Computed values

Formula  Space group  Case  Theory  Remark  Isotropic ¹¹B hyperfine coupling constant [MHz]  A_dip(¹¹B) (A∥ = A_iso + 2A_dip) [MHz]  Boron-11 quadrupole coupling constant (QCC) [MHz]  Voronoi spin population of the atom [electrons]
BN  F-43m  S on N's site next to interstitial H, charge +1, spin 1/2, about Cs symmetry, nucleus: B with 3 N at 1.52 to 1.54 Å and 1 S at 1.78 Å, 2.57 Å from the atom with the most spin  PBEsol on HSE06 geometries  this charge is never the stable one  16.1  1.82  0.91  0.030